Calculated properties

With transition-state theory on ωB97M-V//r2SCAN+rVV10, we obtain for the reaction O-H* + Ru(EtCp)2 → O-Ru(EtCp)* + EtCpH (Ru(EtCp)2 = bis(ethylcyclopentadienyl)ruthenium) on methylated amorphous SiO$_{2}$ with 2.8 Si-CH$_{3}$/nm² and 1.4 OH/nm² (model of SiOCH) (A = 1.45 nm², P = 10 Pa) (remark: not checked against measurements; one patch of a glass that a learned potential made; the slab may have a lower form) a Arrhenius activation energy of desorption of the gaseous product (250 °C) of 1.46 eV and a log10 of the rate constant of desorption of the gaseous product in s⁻¹ (250 °C) of 5.2. Calculations on the reaction Ru(tmm)(CO)3 → Ru(tmm)(CO)2* + CO (Ru(tmm)(CO)3 = tricarbonyl(trimethylenemethane)ruthenium) at a full inhibitor layer of butylamine (bound by BuNH2 → C4H11N*; 1.7 per nm²), less one molecule per cell, on amorphous Si$_{3}$N$_{4}$ with 4.3 NH$_{2}$ and 4.3 NH per 100 Å² of surface (A = 1.16 nm², P = 10 Pa) with transition-state theory on HSE06-D3(BJ)//r2SCAN+rVV10 (remark: not checked against measurements; its edge-sharing tetrahedra may be unusually reactive; one patch of a glass that a learned potential made; other bonds change too; the slab has a lower form; with estimated vibrations) yield a Arrhenius activation energy of desorption of the gaseous product (250 °C) of 0.17 eV and a log10 of the rate constant of desorption of the gaseous product in s⁻¹ (250 °C) of 12.6. With transition-state theory on r2SCAN+rVV10, we obtain for the reaction O-H* + Hf(NMe2)4 → O-Hf(NMe2)3* + HNMe2 (Hf(NMe2)4 = tetrakis(dimethylamido)hafnium) on non-crystalline HfO$_{2}$ with 6.7 surface OH groups per square nanometer (A = 1.19 nm², P = 10 Pa) (remark: not checked against measurements; one patch of a glass that a learned potential made; with estimated vibrations) a Arrhenius activation energy of desorption of the gaseous product (250 °C) of 0.87 eV, a log10 of the prefactor of desorption of the gaseous product in s⁻¹ (250 °C) of 19.2 and a log10 of the rate constant of desorption of the gaseous product in s⁻¹ (250 °C) of 10.8. Calculations on the reaction [C6H13S]* + MoCl5 → Cl* + [C6H13S]MoCl4 at a full inhibitor layer of hexanethiol (bound by HexSH + OH* → C6H13S* + H2O; 4.5 per nm²), less one molecule per cell, on amorphous Al2O3 with 7.2 OH per nm² (1.11 nm² cell, gas at 10 Pa) with transition-state theory on rev-vdW-DF2//r2SCAN+rVV10 (remark: not checked against measurements; in the adsorbed product the ligand only bridges to the surface; one patch of a glass that a learned potential made; the separated products may be too high; the slab has a lower form; with estimated vibrations) yield a Arrhenius activation energy of desorption of the gaseous product (400 °C) of 1.22 eV and a log10 of the rate constant of desorption of the gaseous product in s⁻¹ (400 °C) of 12.3. With transition-state theory on r2SCAN+rVV10, we obtain for the reaction O-H* + Mo(NMe2)4 → O-Mo(NMe2)3* + HNMe2 (Mo(NMe2)4 = tetrakis(dimethylamido)molybdenum) on non-crystalline TiO$_{2}$ with 4.1 surface OH groups per square nanometer (A = 1.46 nm², P = 10 Pa) (remark: not checked against measurements; one patch of a glass that a learned potential made) a Arrhenius activation energy of desorption of the gaseous product (250 °C) of 0.82 eV, a log10 of the prefactor of desorption of the gaseous product in s⁻¹ (250 °C) of 18.5 and a log10 of the rate constant of desorption of the gaseous product in s⁻¹ (250 °C) of 10.6. Calculations on the reaction C2H5O* + H2O → EtOH + OH* at a full inhibitor layer of ethanol (bound by EtOH → C2H5O* + ½ H2; 5.7 per nm²) on bare Ru(0001) surface (A = 1.57 nm², P = 10 Pa) with transition-state theory on optB88-vdW//r2SCAN+rVV10 (remark: r2SCAN+rVV10 missed its lab check on layers' densities and losses) yield a Arrhenius activation energy of desorption of the gaseous product (250 °C) of 0.67 eV and a log10 of the rate constant of desorption of the gaseous product in s⁻¹ (250 °C) of 11.7.